1. Ti$_{3}$MoGa$_{2}$ [Cmmm]: r2SCAN+SOC formation energy -0.50 eV per atom
2. Ti$_{2}$GaC MAX phase [P6$_{3}$/mmc], [0001] axis strained by +2.4%, remaining dimensions unchanged: DFT-r2SCAN D(E) averaged from about 0.2 eV below to about 0.2 eV above E$_{F}$ 0.322 states/eV per atom, strain energy 6.551 meV/atom, σ$_{uniaxial}$ (tensile > 0) 6.452 GPa
3. NiO (nickel oxide) [R-3m], under uniaxial strain of +1.5% in the [1-100] direction: DFT-PBEsol a 2.953 Å, lattice parameter c 7.040 Å, ρ 7.070 g/cm³, avg. NN distance r$_{NN}$ 2.059 Å, shortest Ni–X distance (X in the first shell) 2.059 Å, longest Ni bond length in the first coordination shell 2.070 Å; vs experimental value: unstrained NiO (NaCl type, rhombohedrally distorted, R-3m): a = 4.18 Å; unstrained NiO (trigonal, R-3m): density = 6.853 g/cm³ (300 K, X-ray density)
4. LiPt$_{3}$ [Pm-3m], keeping the ErPt$_{3}$ lattice: rVV10+U+SOC (remark: doubtful) D(E) averaged from about 0.2 eV below to about 0.2 eV above E$_{F}$ 0.819 states/eV per atom
5. C$_{2}$H$_{3}$P [Cmc2$_{1}$], keeping the C$_{2}$H$_{3}$As lattice: HSE06+D3 (remark: doubtful) m$_{e}$* 1.64 m0
6. Hf$_{2}$CrSi$_{2}$ [C2/m], non-spin-polarized: DFT-PBEsol average volume per atom 15.7 A^3/atom
7. Zn$_{2}$SbTi$_{3}$O$_{8}$ [R-3m]: PET-OMat-S (machine-learned potential) single-crystal elastic constant C44 57.72 GPa, ν$_{VRH}$ 0.308, longitudinal wave speed c$_{L}$ in a polycrystal 6.277 km s⁻¹, transverse sound velocity v$_{t}$ of the polycrystalline aggregate 3.309 km s⁻¹, Debye temperature (elastic) 481.5 K
8. Mo$_{3}$Rh$_{4}$Co [Cmm2]: DFT (LDA) (remark: doubtful: it includes the strain energy of another functional's geometry) formation energy -0.05 eV per atom
9. Nb$_{2}$Pd [Fmmm]: DFT-r2SCAN transverse sound velocity v$_{t}$ of the polycrystalline aggregate 2.615 km s⁻¹, Debye temperature (elastic) 341.8 K
10. Ba$_{2}$Ag$_{2}$S$_{2}$Se [C2/m]: vdW-DF-cx hole effective mass m$_{h}$* harmonically averaged over directions 0.722 m0
11. In3GaAl2As5P [Cm]: LAK hole effective mass m$_{h}$* harmonically averaged over directions 0.191 m0, median energy of optical excitations 4.444 eV
12. CCl3F3Si [C2/m], at 3 GPa: DFT (LDA) calculated bandgap 5.89 eV
13. Cu2HgSiTe4 [Pmn21]: DFT-r2SCAN average volume per atom 28.0 A^3/atom
14. WIrNi$_{4}$ [F-43m]: OFR2 (remark: doubtful: it includes the strain energy of another functional's geometry) formation energy -0.10 eV per atom
15. Si$_{5}$C$_{3}$ [P-4m2]: optB88-vdW (remark: doubtful: it includes the strain energy of another functional's geometry) formation energy 0.82 eV per atom
16. hexagonal cadmium selenide, under uniaxial strain of -1.2% in the [1-100] direction: DFT-PBEsol m$_{e}$* 0.05 m0; vs experimental value: unstrained CdSe (P63mc): electron mass = 0.13 m_e (at Γ)